DFT-HSE06 predicts that the La–Ta complex (La_Hf–Ta_Hf) in ordered Hf0.5Zr0.5O2 in Pc (polar orthorhombic phase, Hf and Zr in alternate (001) planes, charge +1, spin 1/2, about C1 symmetry, nucleus: Zr with 7 O at 2.03 to 2.29 Å, 4.03 Å from the atom with the most spin) (remark: a lower, rearranged state exists; the isotropic part is numerically unsure by about 3 MHz; the isotropic part lacks core polarization) has an isotropic ⁹¹Zr hyperfine coupling a of -14.0 MHz.